Relaxed structures from a DFT study of a Ga vacancy near the interface of pseudomorphic Al0.25Ga0.75N on GaN(0001)

They can include metastable forms and reference structures, such as a clean host or a free molecule. Learned potentials proposed many of the starting structures, and made any amorphous part.

A periodic cell (Al40Ga279N320, charge +3), relaxed in HSE06:
639
Lattice="12.7344 11.0283 0 -12.7344 11.0283 0 0 0 25.7721" pbc="T T T"
N -9.439 12.92 0.62
N -1.562 4.544 0.729
N -4.775 4.59 0.71
N 1.597 4.577 0.724
N 4.793 4.62 0.713
N -3.172 7.337 0.707
N 0.004 7.34 0.669
N -6.365 7.352 0.662
N 3.181 7.355 0.707
N 6.37 7.363 0.661
N -7.924 10.121 0.685
N -4.742 10.104 0.696
N -1.583 10.103 0.704
N 1.591 10.106 0.705
N 4.761 10.112 0.704
N 7.934 10.119 0.702
N 11.085 10.105 0.704
N -6.326 12.858 0.709
N -3.164 12.861 0.657
N 0.006 12.868 0.703
N 3.178 12.869 0.659
N 6.356 12.872 0.703
N 9.543 12.87 0.669
N -4.771 15.619 0.704
N -1.587 15.608 0.698
N 1.588 15.632 0.705
N 4.774 15.613 0.7
N -3.189 18.376 0.706
N 0.002 18.381 0.657
N 3.172 18.383 0.693
N 0.101 1.69 0.93
Ga 3.205 3.629 1.292
Ga -3.188 3.679 1.348
Ga -4.768 6.43 1.332
Ga -1.575 6.424 1.334
Ga 1.596 6.434 1.335
Ga 4.78 6.445 1.324
Ga -6.295 9.184 1.325
Ga -3.157 9.179 1.341
Ga 0.006 9.179 1.331
Ga 3.175 9.19 1.343
Ga 6.338 9.186 1.331
Ga -4.746 11.949 1.322
Ga -1.585 11.944 1.328
Ga 1.595 11.944 1.33
Ga 4.757 11.95 1.33
Ga -7.981 11.999 1.294
Ga 7.927 11.953 1.337
Ga -6.368 14.7 1.327
Ga -3.189 14.683 1.326
Ga 0.002 14.692 1.343
Ga 3.178 14.69 1.33
Ga 6.368 14.699 1.346
Ga -1.633 17.409 1.334
Ga 1.584 17.447 1.348
Ga 4.817 17.42 1.329
Ga -4.801 17.451 1.329
Ga 0.041 3.702 1.413
Ga -9.218 9.032 1.432
Ga 9.454 9.163 1.352
Ga 11.011 11.908 1.395
Ga -0.333 20.044 1.439
N -11.824 11.783 1.567
N -11.636 11.853 2.814
N -3.2 3.685 3.301
N -0.022 3.731 3.336
N 3.174 3.705 3.281
N -4.788 6.444 3.288
N -1.601 6.449 3.289
N 1.587 6.441 3.294
N 4.773 6.457 3.286
N -9.563 9.215 3.268
N -6.379 9.197 3.28
N -3.187 9.194 3.293
N -0.003 9.191 3.288
N 3.175 9.197 3.296
N 6.354 9.195 3.288
N 9.525 9.187 3.296
N -7.949 11.947 3.277
N -4.76 11.942 3.283
N -1.591 11.948 3.286
N 11.048 11.946 3.316
N 1.588 11.952 3.287
N 4.758 11.954 3.286
N 7.925 11.953 3.289
N -6.373 14.707 3.292
N -3.189 14.7 3.284
N -0.006 14.708 3.294
N 3.176 14.71 3.286
N 6.354 14.714 3.296
N -4.788 17.464 3.286
N -1.605 17.458 3.284
N 1.579 17.47 3.29
N 4.763 17.479 3.28
N -0.056 20.19 3.289
Ga -11.188 10.071 3.837
Ga -0.163 1.935 3.931
Ga -4.796 4.61 3.938
Ga 4.8 4.647 3.925
Ga -6.37 7.358 3.936
Ga -3.192 7.363 3.933
Ga -0.005 7.363 3.936
Ga 3.177 7.368 3.934
Ga 6.363 7.366 3.936
Ga -4.767 10.112 3.933
Ga -1.59 10.112 3.93
Ga 1.584 10.115 3.931
Ga 4.761 10.117 3.932
Ga 7.925 10.117 3.941
Ga -6.311 12.878 3.925
Ga -3.171 12.865 3.933
Ga -0.002 12.863 3.93
Ga 3.171 12.868 3.934
Ga 6.334 12.874 3.937
Ga -4.774 15.626 3.928
Ga -1.602 15.609 3.935
Ga 1.585 15.61 3.935
Ga 4.763 15.625 3.934
Ga -3.205 18.371 3.939
Ga -1.633 4.64 3.954
Ga 1.591 4.628 3.958
Ga -7.933 10.134 3.954
Ga 11.074 10.117 3.976
Ga 9.469 12.892 3.963
Ga -9.275 13.045 4.007
Ga -0.021 18.329 3.964
Ga 3.169 18.353 3.951
N -0.011 1.843 5.845
N -11.158 10.146 5.777
N -4.789 4.604 5.887
N -1.607 4.603 5.897
N 1.586 4.604 5.897
N 4.77 4.6 5.878
N -6.379 7.36 5.882
N -3.193 7.358 5.885
N -0.009 7.357 5.888
N 3.178 7.358 5.886
N 6.363 7.358 5.886
N -7.968 10.117 5.881
N -4.785 10.114 5.882
N -1.599 10.114 5.883
N 1.585 10.115 5.884
N 4.768 10.117 5.885
N 7.95 10.117 5.888
N 11.127 10.116 5.896
N -9.556 12.876 5.866
N -6.373 12.87 5.876
N -3.188 12.871 5.884
N -0.006 12.873 5.883
N 3.175 12.875 5.885
N 6.355 12.875 5.887
N 9.532 12.877 5.9
N -4.78 15.627 5.88
N -1.597 15.631 5.883
N 1.585 15.633 5.883
N 4.763 15.637 5.882
N -3.19 18.385 5.885
N -0.007 18.389 5.89
N 3.17 18.397 5.879
Ga -3.202 3.69 6.542
Ga -0.011 3.696 6.531
Ga 3.177 3.713 6.547
Ga -4.782 6.441 6.531
Ga -1.601 6.447 6.536
Ga 4.769 6.446 6.53
Ga 1.584 6.453 6.536
Ga -9.566 9.207 6.507
Ga -6.366 9.191 6.533
Ga -3.187 9.196 6.529
Ga -0.006 9.199 6.527
Ga 3.176 9.199 6.529
Ga 6.354 9.196 6.532
Ga 9.528 9.189 6.542
Ga -7.944 11.945 6.544
Ga -11.161 11.959 6.502
Ga -4.773 11.951 6.529
Ga -1.594 11.951 6.527
Ga 1.585 11.952 6.527
Ga 4.763 11.953 6.53
Ga 7.937 11.953 6.541
Ga 11.12 11.957 6.535
Ga -6.368 14.713 6.528
Ga -3.189 14.708 6.528
Ga -0.007 14.706 6.529
Ga 3.176 14.709 6.53
Ga 6.355 14.713 6.532
Ga -4.785 17.463 6.53
Ga -1.606 17.462 6.537
Ga 1.584 17.46 6.537
Ga 4.77 17.469 6.532
Ga -0.009 20.23 6.513
N -11.149 11.953 8.443
N -3.192 3.683 8.486
N -0.006 3.678 8.476
N 3.179 3.679 8.48
N -4.783 6.44 8.479
N -1.598 6.438 8.483
N 1.586 6.438 8.482
N 4.77 6.436 8.478
N -9.567 9.204 8.454
N -6.377 9.197 8.476
N -3.191 9.195 8.48
N -0.006 9.195 8.478
N 3.178 9.194 8.481
N 6.362 9.195 8.48
N 9.545 9.195 8.485
N -7.967 11.954 8.475
N -4.782 11.952 8.476
N -1.597 11.952 8.477
N 1.586 11.952 8.478
N 4.769 11.952 8.48
N 7.951 11.952 8.485
N 11.139 11.955 8.473
N -6.373 14.708 8.477
N -3.188 14.71 8.477
N -0.005 14.711 8.48
N 3.177 14.712 8.478
N 6.359 14.712 8.482
N -4.78 17.466 8.478
N -1.597 17.469 8.48
N 1.586 17.469 8.477
N 4.766 17.471 8.476
N 0.002 20.231 8.456
Ga -0.006 1.843 9.12
Ga -4.784 4.603 9.126
Ga -1.601 4.602 9.125
Ga 1.585 4.604 9.125
Ga 4.774 4.603 9.125
Ga -6.373 7.357 9.121
Ga -3.19 7.357 9.124
Ga -0.006 7.36 9.122
Ga 3.179 7.357 9.123
Ga 6.362 7.357 9.12
Ga -11.151 10.12 9.118
Ga -7.967 10.113 9.118
Ga -4.781 10.115 9.122
Ga -1.595 10.115 9.121
Ga 1.585 10.115 9.121
Ga 4.77 10.115 9.123
Ga 7.949 10.115 9.128
Ga 11.139 10.116 9.118
Ga -9.559 12.871 9.118
Ga -6.368 12.872 9.124
Ga -3.186 12.871 9.118
Ga -0.005 12.869 9.12
Ga 3.177 12.871 9.119
Ga 6.357 12.872 9.126
Ga 9.541 12.873 9.124
Ga -4.777 15.628 9.121
Ga -1.597 15.628 9.123
Ga 1.587 15.627 9.123
Ga 4.766 15.63 9.123
Ga -3.191 18.382 9.127
Ga -0.005 18.389 9.116
Ga 3.176 18.389 9.117
N -0.001 1.836 11.069
N -4.777 4.6 11.076
N -1.597 4.598 11.075
N 1.59 4.598 11.073
N 4.769 4.598 11.074
N -6.372 7.356 11.069
N -3.188 7.352 11.075
N -0.004 7.355 11.07
N 3.18 7.352 11.074
N 6.364 7.355 11.069
N -11.149 10.117 11.066
N -7.964 10.113 11.067
N -4.783 10.113 11.072
N -1.594 10.113 11.073
N 1.586 10.113 11.073
N 4.774 10.114 11.075
N 7.954 10.114 11.077
N 11.144 10.114 11.069
N -9.558 12.867 11.062
N -6.373 12.866 11.072
N -3.188 12.869 11.066
N -0.004 12.867 11.072
N 3.18 12.871 11.068
N 6.363 12.868 11.076
N 9.549 12.868 11.07
N -4.777 15.627 11.072
N -1.597 15.63 11.073
N 1.59 15.631 11.074
N 4.768 15.63 11.074
N -3.187 18.381 11.076
N -0.003 18.389 11.064
N 3.179 18.386 11.068
Ga -3.187 3.677 11.717
Ga -0.004 3.678 11.706
Ga 3.18 3.676 11.715
Ga -4.781 6.438 11.717
Ga -1.593 6.437 11.716
Ga 1.586 6.438 11.716
Ga 4.774 6.438 11.716
Ga -9.556 9.195 11.705
Ga -6.371 9.191 11.714
Ga -3.186 9.193 11.703
Ga -0.003 9.191 11.715
Ga 3.18 9.193 11.704
Ga 6.363 9.191 11.717
Ga 9.548 9.194 11.705
Ga -11.145 11.952 11.719
Ga -7.965 11.951 11.714
Ga -4.776 11.951 11.714
Ga -1.597 11.951 11.713
Ga 1.59 11.951 11.714
Ga 4.769 11.951 11.716
Ga 7.956 11.952 11.718
Ga 11.138 11.951 11.716
Ga -6.37 14.707 11.704
Ga -3.186 14.705 11.714
Ga -0.003 14.707 11.703
Ga 3.18 14.705 11.715
Ga 6.363 14.708 11.706
Ga -4.781 17.465 11.716
Ga -1.592 17.466 11.715
Ga 1.586 17.468 11.714
Ga 4.772 17.467 11.715
Ga -0.003 20.221 11.716
N -3.185 9.19 13.649
N 3.182 9.19 13.649
N -6.369 14.705 13.648
N -0.001 14.706 13.648
N -3.185 3.642 13.675
N 3.181 3.64 13.672
N -0.002 3.675 13.651
N -1.563 6.45 13.674
N 1.56 6.45 13.673
N -4.807 6.451 13.674
N 4.804 6.451 13.673
N -9.554 9.193 13.65
N -6.37 9.157 13.672
N -0.001 9.155 13.673
N 6.366 9.157 13.674
N 9.551 9.193 13.651
N -11.114 11.965 13.676
N -7.992 11.965 13.672
N -4.747 11.965 13.671
N -1.623 11.965 13.671
N 1.621 11.965 13.672
N 4.744 11.966 13.674
N 7.988 11.966 13.675
N 11.113 11.965 13.675
N -3.185 14.671 13.671
N 3.182 14.671 13.673
N 6.366 14.706 13.651
N -4.806 17.48 13.673
N -1.562 17.482 13.674
N 1.56 17.482 13.673
N 4.802 17.481 13.673
N 0 20.187 13.675
Ga -0.001 1.841 14.294
Ga -4.778 4.595 14.292
Ga -1.592 4.595 14.292
Ga 1.589 4.595 14.29
Ga 4.776 4.595 14.289
Al -6.368 7.352 14.275
Ga -3.184 7.354 14.29
Al -0.001 7.352 14.277
Ga 3.182 7.355 14.29
Al 6.366 7.353 14.276
Ga -11.143 10.109 14.295
Ga -7.962 10.109 14.291
Ga -4.774 10.109 14.287
Ga -1.594 10.109 14.289
Ga 1.592 10.109 14.289
Ga 4.772 10.109 14.29
Ga 7.959 10.11 14.291
Ga 11.14 10.109 14.294
Al -9.552 12.867 14.279
Ga -6.367 12.869 14.287
Al -3.184 12.867 14.273
Ga -0.001 12.868 14.288
Al 3.182 12.866 14.275
Ga 6.365 12.869 14.291
Al 9.549 12.868 14.278
Ga -4.777 15.623 14.288
Ga -1.591 15.623 14.288
Ga 1.589 15.623 14.288
Ga 4.775 15.623 14.289
Ga -3.185 18.383 14.289
Al -0.001 18.382 14.278
Ga 3.182 18.384 14.291
N -4.803 4.575 16.249
N -1.56 4.575 16.249
N 1.561 4.576 16.247
N 4.806 4.576 16.244
N -6.365 7.349 16.17
N 0 7.349 16.172
N -3.181 7.384 16.247
N 3.183 7.385 16.246
N 6.367 7.351 16.171
N -7.989 10.089 16.25
N -4.743 10.09 16.244
N -1.621 10.09 16.245
N 1.622 10.09 16.245
N 4.745 10.09 16.246
N 7.99 10.091 16.249
N -9.552 12.865 16.176
N -6.365 12.9 16.243
N -3.182 12.865 16.168
N 0.001 12.9 16.244
N 3.184 12.865 16.17
N 6.369 12.899 16.248
N 9.552 12.865 16.175
N -4.805 15.605 16.244
N -1.561 15.605 16.245
N 1.562 15.605 16.245
N 4.807 15.604 16.246
N -3.183 18.415 16.247
N 0 18.383 16.177
N 0.002 1.871 16.254
N -11.112 10.091 16.257
N 11.115 10.091 16.254
N 3.185 18.416 16.251
Al 0.001 3.677 16.845
Ga 3.184 3.671 16.846
Ga -4.779 6.435 16.846
Ga -1.582 6.434 16.85
Ga 1.585 6.436 16.849
Ga 4.782 6.437 16.845
Al -9.549 9.189 16.848
Ga -6.362 9.179 16.842
Al -3.18 9.187 16.841
Ga 0.001 9.179 16.846
Al 3.183 9.188 16.842
Ga 6.366 9.181 16.846
Al 9.549 9.188 16.844
Ga -4.765 11.949 16.842
Ga -1.597 11.949 16.844
Ga 1.599 11.949 16.845
Ga 4.768 11.949 16.846
Ga -7.962 11.952 16.842
Ga 7.967 11.951 16.849
Ga 11.134 11.952 16.848
Al -6.366 14.704 16.839
Ga -3.183 14.694 16.843
Al 0 14.701 16.84
Ga 3.185 14.693 16.844
Al 6.369 14.702 16.843
Ga -4.784 17.464 16.845
Ga -1.587 17.462 16.844
Ga 1.585 17.461 16.843
Ga 4.787 17.462 16.843
Ga -3.181 3.667 16.852
Ga -11.134 11.951 16.852
Ga 0 20.21 16.853
N 0.003 3.673 18.742
N -3.178 9.184 18.736
N 3.185 9.185 18.736
N 9.552 9.188 18.742
N -6.364 14.703 18.733
N 0.002 14.7 18.735
N 6.372 14.7 18.739
N -3.177 3.634 18.816
N 3.185 3.64 18.806
N -4.802 6.446 18.807
N -1.555 6.444 18.812
N 1.561 6.445 18.81
N 4.809 6.45 18.804
N -6.359 9.147 18.802
N 0.003 9.146 18.805
N -9.55 9.188 18.753
N 6.368 9.15 18.805
N -11.108 11.961 18.826
N -7.984 11.964 18.802
N -4.738 11.961 18.801
N -1.621 11.961 18.803
N 1.627 11.961 18.804
N 4.746 11.962 18.805
N 7.996 11.964 18.812
N 11.112 11.965 18.813
N -3.182 14.663 18.803
N 3.187 14.663 18.805
N -4.806 17.478 18.805
N -1.559 17.476 18.806
N 1.561 17.475 18.806
N 4.814 17.474 18.805
N 0.003 20.181 18.829
Ga -0.004 1.85 19.401
Ga -4.777 4.587 19.406
Ga -1.579 4.588 19.417
Ga 1.586 4.589 19.413
Ga 4.787 4.592 19.402
Al -6.359 7.346 19.4
Al 0.004 7.348 19.408
Al 6.367 7.349 19.402
Ga -3.177 7.354 19.406
Ga 3.185 7.356 19.405
Ga -11.131 10.103 19.408
Ga -7.948 10.106 19.39
Ga -4.759 10.102 19.399
Ga -1.592 10.101 19.403
Ga 1.6 10.101 19.403
Ga 4.768 10.101 19.403
Ga 7.962 10.103 19.404
Ga 11.127 10.109 19.4
Al -9.537 12.871 19.394
Ga -6.357 12.874 19.398
Al -3.178 12.861 19.4
Ga 0.003 12.867 19.401
Al 3.185 12.86 19.402
Ga 6.368 12.869 19.404
Al 9.552 12.864 19.413
Ga -4.78 15.616 19.401
Ga -1.585 15.612 19.4
Ga 1.587 15.609 19.399
Ga 4.786 15.611 19.401
Ga -3.185 18.382 19.402
Al 0 18.367 19.396
Ga 3.19 18.372 19.392
N -6.358 7.343 21.296
N 0.004 7.343 21.302
N 6.369 7.349 21.296
N -9.53 12.872 21.288
N -3.176 12.861 21.293
N 3.186 12.861 21.295
N 9.562 12.859 21.315
N 0 18.364 21.297
N -0.001 1.874 21.375
N -4.8 4.568 21.37
N -1.547 4.563 21.388
N 1.557 4.564 21.381
N 4.816 4.575 21.362
N -3.174 7.379 21.37
N 3.184 7.382 21.368
N -11.103 10.086 21.433
N -7.969 10.086 21.355
N -4.73 10.085 21.363
N -1.616 10.084 21.364
N 1.626 10.085 21.365
N 4.742 10.086 21.365
N 7.989 10.087 21.369
N 11.101 10.095 21.379
N -6.355 12.902 21.359
N 0.005 12.898 21.363
N 6.372 12.897 21.368
N -4.803 15.601 21.364
N -1.557 15.597 21.365
N 1.563 15.598 21.365
N 4.814 15.594 21.366
N -3.181 18.414 21.368
N 3.193 18.397 21.361
Al -9.498 9.161 21.912
Ga -11.118 12.004 21.914
Ga -0.038 20.182 21.907
Ga -3.179 3.666 21.972
Al 0.007 3.666 21.998
Ga 3.197 3.678 21.968
Ga -4.771 6.429 21.963
Ga -1.575 6.43 21.972
Ga 1.588 6.431 21.97
Ga 4.785 6.434 21.965
Ga -6.343 9.173 21.953
Al -3.17 9.182 21.963
Ga 0.006 9.175 21.965
Al 3.183 9.184 21.965
Ga 6.361 9.177 21.96
Al 9.536 9.182 21.963
Ga -4.758 11.947 21.959
Ga -1.593 11.944 21.96
Ga 1.602 11.943 21.961
Ga 4.769 11.944 21.961
Ga 7.966 11.946 21.964
Ga -7.945 11.952 21.953
Ga 11.142 11.956 21.981
Al -6.362 14.701 21.965
Ga -3.183 14.687 21.959
Al 0.002 14.694 21.961
Ga 3.187 14.685 21.959
Al 6.374 14.696 21.964
Ga -1.594 17.448 21.959
Ga 1.591 17.448 21.953
Ga 4.8 17.448 21.955
Ga -4.787 17.459 21.96
N -3.175 3.629 23.937
N 0.016 3.615 23.926
N 3.19 3.635 23.915
N -4.801 6.444 23.927
N -1.546 6.427 23.937
N 1.56 6.435 23.933
N 4.812 6.449 23.924
N -6.351 9.14 23.919
N 0.005 9.137 23.926
N 6.364 9.148 23.922
N -9.514 9.168 23.85
N -3.17 9.175 23.86
N 3.183 9.183 23.861
N 9.547 9.185 23.865
N -11.078 11.97 23.924
N -7.972 11.953 23.903
N -4.729 11.96 23.92
N -1.618 11.959 23.921
N 1.629 11.961 23.922
N 4.743 11.964 23.923
N 8.003 11.964 23.929
N -6.364 14.698 23.862
N -3.181 14.66 23.921
N 0.004 14.701 23.86
N 3.185 14.661 23.923
N 6.374 14.699 23.862
N -4.81 17.477 23.924
N -1.555 17.48 23.927
N 1.561 17.48 23.926
N 4.818 17.474 23.924
N -0.006 20.175 23.938
N 11.14 11.965 23.976
Ga -11.123 10.108 24.051
Ga -4.775 4.587 24.523
Ga -1.576 4.572 24.54
Ga 1.607 4.581 24.536
Ga 4.784 4.59 24.53
Al -6.353 7.345 24.525
Ga -3.171 7.345 24.522
Al 0.008 7.342 24.538
Al 6.364 7.35 24.53
Ga 3.186 7.351 24.522
Ga -7.923 10.119 24.492
Ga -4.748 10.103 24.509
Ga -1.584 10.099 24.52
Ga 1.597 10.1 24.521
Ga 4.765 10.103 24.52
Ga 7.947 10.105 24.514
Ga 11.113 10.103 24.509
Ga -6.352 12.868 24.526
Al -3.173 12.859 24.527
Ga 0.005 12.861 24.519
Al 3.183 12.859 24.529
Ga 6.365 12.866 24.517
Al 9.551 12.868 24.535
Ga -4.778 15.613 24.519
Ga -1.587 15.606 24.511
Ga 1.589 15.606 24.517
Ga 4.784 15.606 24.512
Ga -3.192 18.373 24.515
Al 0.002 18.36 24.515
Ga 3.194 18.357 24.495
Ga 0.055 1.785 24.577
Al -9.501 12.876 24.579
